Calculated properties

- tetragonal CeNiGa6 in P4/mmm, #123, neutral antisite Ni on the Ga sublattice (next to 5 Ga), periodic cell with 32 atoms: HSEsol (remark: doubtful: a missing or small moment may come from starting with too little spin, or none) electronic DOS in a window of about ±0.4 eV centered on the Fermi energy 0.509 states/eV per atom